glassy InGaZnO4, In atom (bonded to 5 O; 3.83 Å from the defect) at interstitial H (charge +1; as a hydroxyl; nearest metals In at 2.4 Å, In at 2.6 Å, Ga at 2.9 Å, In at 3.0 Å and Ga at 3.1 Å) | r²SCAN (remark: such values missed their lab check, which had only other elements; a learned potential made the glass) | quadrupole coupling C_Q of ¹¹⁵In 190 MHz | field-gradient asymmetry η 0.30